gaseous CClI, name: chloroiodomethylene by binary-encounter-Bethe (BEB) theory on Hartree-Fock orbitals with an ωB97M-V threshold (remark: this method missed its lab check) -> total electron-impact ionization cross section at the peak 9.94 Å²
gaseous WCl5(py), name: pentachloro(pyridine)tungsten by binary-encounter-Bethe (BEB) theory on Hartree-Fock orbitals with an ωB97M-V threshold (remark: not checked against measurements; its ionization threshold is unsure) -> total electron-impact ionization cross section at the peak 30.2 Å², electron energy at the peak of the ionisation cross section 74 eV